First-principles data

When trigonal Sn3S2Se2Te2 in P3m1 is calculated with r²SCAN+D3(BJ) (remark: without LO-TO splitting), the ω_max(Γ) is 300 cm⁻¹.